Simulation summary

formula  space group  case  functional  remark  result
Ga2TeS  P3m1, No. 156  P3m1 ordering, 33% unlike pairs  PET-OMAD-S+D3(BJ) (machine-learned potential)  -  formation energy -0.43 eV/atom
Mo2NbTiN4  P-3m1, No. 164  -  v2-sregTM  doubtful: the average over energy may be far from the value at the Fermi level itself, and can even change the other way  density of states within about 0.4 eV of the Fermi level 0.544 states/eV per atom